Computed values

Q: What does r2SCAN meta-GGA give for FeRuIrGa (F-43m, No. 216)?
A: The incompressibility is 249 GPa.